First-principles data

compound, system, theory, remark, quadrupole coupling C_Q of ¹⁷O [MHz]
InGaZnO4 in the amorphous phase, "O atom (bonded to 2 Ga and 1 Zn at 1.85 to 2.00 Å), quenched structure 6, no defects", r2SCAN with semicore states, such values missed their lab check; a learned potential made the glass, 4.79